First-principles data

r2SCAN meta-GGA run on PdGa2 (Fm-3m) finished: density = 7.87 g/cm³, energy above competing phases = 20 meV/atom, cohesive energy = 3.70 eV/atom, states at Fermi level = 0.35 per eV per atom
r2SCAN meta-GGA run on ZnSiO3 (P21) finished: formation energy = -2.45 eV per atom; vs observed: ZnSiO3 (phase not stated): formation enthalpy = -1260 kJ/mol (298 K)
r2SCAN+rVV10 run on Cu2GeTe2Se (Imm2) finished: formation energy = -0.14 eV per atom
r2SCAN meta-GGA run on TiGe2 (P6222), (22-43) face finished: work function = 4.17 eV
r2SCAN meta-GGA run on Mn5FeAs4 (P-4m2), (102) face finished: surface energy = 0.63 J/m²
HSE06 hybrid DFT run on anti-bixbyite Be3P2 finished: highest vibration at Γ, without the longitudinal shift, in HSE06 = 648 cm⁻¹, strength of the strongest infrared line in HSE06 = 2499 km/mol per formula unit, strength per volume of all the infrared lines in HSE06 = 72.65 km/mol per Å³, share of the strongest infrared line in the strength of all, in HSE06 = 52 %, frequency of the strongest infrared line in HSE06 = 445 cm⁻¹
Boltzmann equation in r2SCAN+rVV10 run on Cs3AlBi2 (P21/c), temperature: 300 finished: mean lattice thermal conductivity in r2SCAN with dispersion forces at 300 K = 0.22 W/(m K), lattice thermal conductivity in its worst direction at 300 K by the Boltzmann equation in r2SCAN = 0.20 W/(m K), ratio of the best direction's lattice thermal conductivity to the worst's at 300 K by the Boltzmann equation in r2SCAN = 1.31, mean width of the phonons, as a share of their frequency, at 300 K by the Boltzmann equation in r2SCAN = 5.07 %, share of the lattice thermal conductivity that is tunnelling between modes at 300 K by the Boltzmann equation in r2SCAN = 39.21 %
Boltzmann equation in PET-OMat, on a structure that the potential relaxed and DFT didn't run on CuGa2O4 (Imma), temperature: 300 finished: mean lattice thermal conductivity at 300 K by the Boltzmann equation in a learned potential = 16.01 W/(m K), mean lattice thermal conductivity with one isotope of each element at 300 K by the Boltzmann equation in a learned potential = 16.18 W/(m K), mean width of the phonons, as a share of their frequency, at 300 K by the Boltzmann equation in a learned potential = 1.50 %, share of the lattice thermal conductivity that is tunnelling between modes at 300 K by the Boltzmann equation in a learned potential = 3.00 %, share of the heat-carrying phonons' scattering that is by four-phonon collisions at 300 K by the Boltzmann equation in a learned potential = 4.0 %, free path beyond which half of the heat is carried at 300 K by the Boltzmann equation in a learned potential = 81.5 nm
r2SCAN meta-GGA run on Ba7Bi8O24 (P-4m2) finished: least plasma energy over polarisations = 3.52 eV, ratio of the second-greatest to the greatest of the three principal plasma energies = 0.97, share of sunlight that a flat surface absorbs = 56 %, transmittance of daylight through a film 10 nm thick = 87 %, plasmonic quality −ε1/ε2 at 633 nm = 0.00, reflectance at 633 nm = 3 %
r2SCAN meta-GGA run on TlPb2InSe4 (Cmmm), (021) face finished: surface energy = 0.21 J/m²
r2SCAN+U run on Nd2Mn2O7 (Fd-3m) finished: shear modulus = 105 GPa, Young's modulus = 265 GPa
Boltzmann equation in PET-MAD, on a structure that the potential relaxed and DFT didn't run on Cu3AuO2 (I4132), temperature: 300 finished: share of the lattice thermal conductivity that is tunnelling between modes at 300 K by the Boltzmann equation in a learned potential = 20.68 %, share of the heat-carrying phonons' scattering that is by four-phonon collisions at 300 K by the Boltzmann equation in a learned potential = 17.4 %, free path beyond which half of the heat is carried at 300 K by the Boltzmann equation in a learned potential = 4.9 nm, lattice thermal conductivity along a at 300 K by the Boltzmann equation in a learned potential = 1.71 W/(m K), lattice thermal conductivity along b at 300 K by the Boltzmann equation in a learned potential = 1.71 W/(m K), lattice thermal conductivity along c at 300 K by the Boltzmann equation in a learned potential = 1.71 W/(m K)
r2SCAN+rVV10 run on Mg2IrAs (F-43m) finished: density = 8.27 g/cm³, energy above competing phases = 428 meV/atom, cohesive energy = 3.74 eV/atom, states at Fermi level = 0.22 per eV per atom
HSE06 hybrid DFT run on ordered In0.5Al0.5TeI0.5Cl0.5 (P3m1) finished: theoretical band gap = 2.15 eV
r2SCAN+rVV10 run on ordered CdSe0.8S0.2 (P3m1) finished: theoretical band gap = 1.07 eV
r2SCAN meta-GGA run on MnSnN2 (Pna21), (010) surface finished: surface energy = 1.37 J/m²